Simulation summary

Q: What does r2SCAN+rVV10 give for AlMeCl2 adsorbed on bare NiSi(010), in the setting Pnma, whose b is the shortest axis (0.89 intact molecules per nm²) (remark: the thin slab distorts; the surface is metastable, as it has a lower form; at best metastable, as a reacted form is lower in r2SCAN+rVV10)?
A: The shortest bond length between an Al atom of the adsorbate and an Si atom of the surface is 2.49 angstrom, the shortest bond length between an Cl atom of the adsorbate and an Ni atom of the surface is 2.38 angstrom, the shortest bond length between an Cl atom of the adsorbate and an Si atom of the surface is 2.29 angstrom, the maximum change in Al–Cl bond length upon adsorption is 0.242 angstrom, the maximum change in Al–C bond length upon adsorption is 0.016 angstrom and the maximum change in C–H bond length upon adsorption is 0.003 angstrom.